crystal & space group & theory & remark & result & experiment \\
\hline
monoclinic NaMnCl$_4$ & P2$_1$/c & r2SCAN+U & - & largest atomic moment 3.79 μB; magnetisation 0.33 T; lead of parallel spins over the best other order 1.6 meV per magnetic atom & - \\
monoclinic AgAuF$_5$ & P2/c & DFT-r2SCAN & - & largest atomic moment 0.41 μB; magnetisation 0.00 T; lead of parallel spins over the best other order -54 meV per magnetic atom & - \\
orthorhombic NiBC$_3$N$_3$ & Imma & DFT-r2SCAN & the magnetic order is undecided & largest atomic moment 0.47 μB; magnetisation 0.08 T; size of the spin polarisation at Fermi level 55 %; lead of parallel spins over the best other order 0.0 meV per magnetic atom & - \\
monoclinic Lu$_4$Ni$_3$O$_9$ & C2/m & DFT-r2SCAN & - & largest atomic moment 1.62 μB; magnetisation 0.00 T; lead of parallel spins over the best other order -71 meV per magnetic atom & - \\
trigonal Tl$_2$Fe$_5$O$_9$ & P$\bar{3}$m1 & DFT-r2SCAN & - & largest atomic moment 3.61 μB; magnetisation 0.00 T; size of the spin polarisation at Fermi level 0.0 %; lead of parallel spins over the best other order -320.8 meV per magnetic atom & - \\
orthorhombic CaTaS$_3$ & Cmcm & DFT-r2SCAN & - & largest atomic moment 0.13 μB; magnetisation 0.03 T; size of the spin polarisation at Fermi level 42 %; lead of parallel spins over the best other order 4.3 meV per magnetic atom & - \\
cubic K$_2$RuTaO$_6$ & Fm$\bar{3}$m & DFT-HSE06 & - & largest atomic moment 1.55 μB; magnetisation 0.00 T; lead of parallel spins over the best other order -104 meV per magnetic atom & - \\
ThMn2Al2 & I4/mmm & DFT-r2SCAN & - & largest atomic moment 3.41 μB; magnetisation 0.00 T; size of the spin polarisation at Fermi level 0.0 %; lead of parallel spins over the best other order -160.7 meV per magnetic atom & - \\
tetragonal Fe$_2$GeS$_4$ & I$\bar{4}$2m & r2SCANh & - & largest atomic moment 3.42 μB; magnetisation 0.00 T; lead of parallel spins over the best other order -63 meV per magnetic atom & Fe2GeS4 (phase not stated): ordered moment 3.6 μB (for Fe, 4.2 K, Fe II site) \\
orthorhombic U$_2$OsC$_3$ & Immm & DFT-r2SCAN & - & largest atomic moment 1.04 μB; magnetisation 0.00 T; size of the spin polarisation at Fermi level 0.0 %; lead of parallel spins over the best other order -24 meV per magnetic atom & - \\
Ca5MnO6 & C2/m & r2SCAN+U & - & largest atomic moment 4.36 μB; magnetisation 0.00 T; lead of parallel spins over the best other order -2 meV per magnetic atom & - \\
groutite (MnO(OH)) & - & r2SCAN+U & - & largest atomic moment 3.31 μB; magnetisation 0.00 T; lead of parallel spins over the best other order -33 meV per magnetic atom & - \\
orthorhombic Gd$_2$Re$_2$Al & Immm & DFT-r2SCAN & - & largest atomic moment 7.12 μB; magnetisation 1.54 T; size of the spin polarisation at Fermi level 7 %; lead of parallel spins over the best other order 5 meV per magnetic atom & - \\
orthorhombic NiCoFeO$_4$ & Imma & r2SCAN+U & - & largest atomic moment 3.94 μB; magnetisation 0.49 T; lead of parallel spins over the best other order -224 meV per magnetic atom & - \\
rhombohedral K$_6$Ni$_7$F$_{21}$ & R$\bar{3}$ & r2SCAN+U & the magnetic order is undecided & largest atomic moment 1.73 μB; magnetisation 0.24 T; size of the spin polarisation at Fermi level 100 %; lead of parallel spins over the best other order -4 meV per magnetic atom & - \\
rhombohedral K$_2$Fe$_2$PdO$_5$ & R32 & DFT-r2SCAN & - & largest atomic moment 3.50 μB; magnetisation 0.00 T; lead of parallel spins over the best other order -440 meV per magnetic atom & - \\
Gd2CoGe2 & C2/m & DFT-r2SCAN & - & largest atomic moment 7.27 μB; magnetisation 1.57 T; size of the spin polarisation at Fermi level 44 %; lead of parallel spins over the best other order -22 meV per magnetic atom & - \\
tetragonal K$_2$CoI$_2$Br$_2$ & P$\bar{4}$ & r2SCAN+U & the magnetic order is undecided & largest atomic moment 2.62 μB; magnetisation 0.11 T; lead of parallel spins over the best other order 0.0 meV per magnetic atom & - \\
monoclinic Cs$_8$Co$_2$Se$_6$I$_3$ & Cm & r2SCAN+rVV10 & - & largest atomic moment 2.41 μB; lead of parallel spins over the best other order -78 meV per magnetic atom & - \\
orthorhombic Co$_3$O$_5$(OH) & Pmn2$_1$ & DFT-r2SCAN & - & largest atomic moment 0.39 μB; magnetisation 0.30 T; lead of parallel spins over the best other order 30 meV per magnetic atom & - \\
monoclinic Cu(OH)Cl & P2$_1$ & r2SCAN+rVV10 & - & largest atomic moment 0.64 μB; magnetisation 0.00 T; lead of parallel spins over the best other order -3 meV per magnetic atom & - \\
hexagonal FeVN$_2$ & P6$_3$/mmc & DFT-r2SCAN & - & largest atomic moment 2.68 μB; magnetisation 0.95 T; size of the spin polarisation at Fermi level 15 %; lead of parallel spins over the best other order 12 meV per magnetic atom & - \\
rhombohedral CuPdF$_6$ & R$\bar{3}$ & DFT-r2SCAN & - & largest atomic moment 0.79 μB; magnetisation 0.00 T & - \\
calcium chromium ruthenium oxide Ca2CrRuO6 & R-3, #148 & r2SCAN+U & - & largest atomic moment 2.25 μB; magnetisation 0.00 T; lead of parallel spins over the best other order -185 meV per magnetic atom & - \\